Computed values

crystal & functional & elastic constant C13 [GPa] \\
\hline
paraelectric antimony sulfide iodide & r²SCAN & 5.9 \\